Q: What does DFT-r2SCAN give for Sc17HfB36 (R-3m)?
A: The average volume per atom is 10.0 Å³/atom.

Task: estimate the DFT-r2SCAN result for Sc3Ge7 (Cmmm).
Answer: average volume per atom 18.1 Å³/atom

Q: What does r2SCAN+U give for perovskite TbVO3 (Pnma, orthorhombic)?
A: The average volume per atom is 11.3 Å³/atom.

Task: estimate the r2SCAN+U result for LiTi4VO8 (C2/m, monoclinic).
Answer: average volume per atom 11.0 Å³/atom

Q: What does DFT-r2SCAN give for Sc3AgN (Imma, orthorhombic)?
A: The average volume per atom is 17.1 Å³/atom.

Q: What does r2SCAN+rVV10 give for Sc2Rh6B (Fm-3m, cubic)?
A: The average volume per atom is 13.9 Å³/atom.

Q: What does DFT-r2SCAN give for Zr16FeSi7 (I422, tetragonal)?
A: The average volume per atom is 19.4 Å³/atom.

Task: estimate the DFT-r2SCAN result for La3Ni13B2 (P6/mmm, hexagonal).
Answer: average volume per atom 13.3 Å³/atom